HfO₄Zr (No. 7), substitutional Ta on the Hf site, alloy with ordered site occupancies, energetically preferred defect structure taken separately for each charge
functional: DD-r2SCAN
remark: the supercell may bias an open shell's anisotropy; not checked against measurements
slope of the formation energy with tensile biaxial strain in the (001) plane (charge -1, Fermi level at the valence band top): -19 meV/%
slope of the formation energy with tensile strain under uniaxial stress along [100] (charge -1, Fermi level at the valence band top): 28 meV/%

rock-salt MgO, substitutional Au on the Mg site, lowest-energy configuration for each charge state
functional: r²SCAN
remark: the supercell may bias an open shell's anisotropy; not checked against measurements
slope of the formation energy with tensile biaxial strain in the (001) plane (charge 0, minimum over orientations): -204 meV/%
slope of the formation energy with tensile biaxial strain in the (001) plane (charge 0, maximum over orientations): -46 meV/%
slope of the formation energy with tensile strain under uniaxial stress along [110] (charge 0, minimum over orientations): -97 meV/%
slope of the formation energy with tensile strain under uniaxial stress along [110] (charge 0, maximum over orientations): -22 meV/%

β-Ga₂O₃ (No. 12), substitutional Mn on the Ga site, lowest-energy configuration for each charge state
functional: r²SCAN
remark: the supercell may bias an open shell's anisotropy; not checked against measurements
slope of the formation energy with tensile biaxial strain in the (001) plane (charge +1, Fermi level at the valence band top): 57 meV/%
slope of the formation energy with tensile strain under uniaxial stress along [100] (charge +1, Fermi level at the valence band top): 21 meV/%

monoclinic HfO₂ (No. 14), defect pair of substitutional N on the O site and an interstitial Li atom, lowest-energy configuration for each charge state
functional: DD-r2SCAN
remark: the pair may not be bound; the supercell may bias an open shell's anisotropy; not checked against measurements
slope of the formation energy with tensile biaxial strain in the (001) plane (charge +3, Fermi level at the valence band top): -81 meV/%
slope of the formation energy with tensile strain under uniaxial stress along [100] (charge +3, Fermi level at the valence band top): 29 meV/%

GaInO₄Zn (No. 10), defect pair of substitutional Li on the Zn site and substitutional Sn on the Ga site, cation-ordered phase, lowest-total-energy configuration at each defect charge
functional: DD-r2SCAN
remark: the supercell may bias an open shell's anisotropy; not checked against measurements
slope of the formation energy with tensile biaxial strain in the (001) plane (charge +1, Fermi level at the valence band top): -20 meV/%
slope of the formation energy with tensile strain under uniaxial stress along [100] (charge +1, Fermi level at the valence band top): -10 meV/%

bixbyite In2O3 (Ia-3), interstitial O next to interstitial O, in its lowest form at each charge
functional: HSEsol
remark: the supercell may bias an open shell's anisotropy; not checked against measurements
slope of the formation energy with tensile biaxial strain in the (001) plane (charge +1, Fermi level at the valence band top, minimum over orientations): -215 meV/%
slope of the formation energy with tensile biaxial strain in the (001) plane (charge +1, Fermi level at the valence band top, maximum over orientations): -183 meV/%
slope of the formation energy with tensile strain under uniaxial stress along [110] (charge +1, Fermi level at the valence band top, minimum over orientations): -134 meV/%
slope of the formation energy with tensile strain under uniaxial stress along [110] (charge +1, Fermi level at the valence band top, maximum over orientations): -13 meV/%

alpha-Al2O3 (R-3c), C on Al's site next to C on Al's site, in its lowest form at each charge
functional: HSE
remark: the supercell may bias an open shell's anisotropy; not checked against measurements
slope of the formation energy with tensile biaxial strain in the (001) plane (charge +4, Fermi level at the valence band top): 336 meV/%
slope of the formation energy with tensile strain under uniaxial stress along [100] (charge +4, Fermi level at the valence band top, minimum over orientations): 91 meV/%
slope of the formation energy with tensile strain under uniaxial stress along [100] (charge +4, Fermi level at the valence band top, maximum over orientations): 138 meV/%

A-La₂O₃, O vacancy defect, lowest-energy configuration for each charge state
functional: DD-r2SCAN
remark: the supercell may bias an open shell's anisotropy; not checked against measurements
slope of the formation energy with tensile biaxial strain in the (001) plane (charge +1, Fermi level at the valence band top): -55 meV/%
slope of the formation energy with tensile strain under uniaxial stress along [100] (charge +1, Fermi level at the valence band top): -11 meV/%

beta-Si3N4 (P63/m), Re on Si's site, in its lowest form at each charge
functional: DD-r2SCAN
remark: the supercell may bias an open shell's anisotropy; not checked against measurements
slope of the formation energy with tensile biaxial strain in the (001) plane (charge +1, Fermi level at the valence band top): -144 meV/%
slope of the formation energy with tensile strain under uniaxial stress along [100] (charge +1, Fermi level at the valence band top, minimum over orientations): -106 meV/%
slope of the formation energy with tensile strain under uniaxial stress along [100] (charge +1, Fermi level at the valence band top, maximum over orientations): 16 meV/%

α-quartz SiO2 (P3221), C on Si's site next to a vacancy of O, in its lowest form at each charge
functional: DD-r2SCAN
remark: the supercell may bias an open shell's anisotropy; depends on the cell's size; not checked against measurements
slope of the formation energy with tensile biaxial strain in the (001) plane (charge -1, Fermi level at the valence band top): 9 meV/%
slope of the formation energy with tensile strain under uniaxial stress along [100] (charge -1, Fermi level at the valence band top, minimum over orientations): -79 meV/%
slope of the formation energy with tensile strain under uniaxial stress along [100] (charge -1, Fermi level at the valence band top, maximum over orientations): 47 meV/%

Si2N2O (Cmc21), vacancy of N next to a vacancy of Si, in its lowest form at each charge
functional: DD-r2SCAN
remark: the supercell may bias an open shell's anisotropy; not checked against measurements
slope of the formation energy with tensile biaxial strain in the (001) plane (charge +1, Fermi level at the valence band top): 10 meV/%
slope of the formation energy with tensile strain under uniaxial stress along [100] (charge +1, Fermi level at the valence band top): 6 meV/%

rutile GeO2 (P42/mnm), F on O's site next to a vacancy of O, in its lowest form at each charge
functional: r²SCAN
remark: the supercell may bias an open shell's anisotropy; not checked against measurements
slope of the formation energy with tensile biaxial strain in the (001) plane (charge 0): -266 meV/%
slope of the formation energy with tensile strain under uniaxial stress along [100] (charge 0): -70 meV/%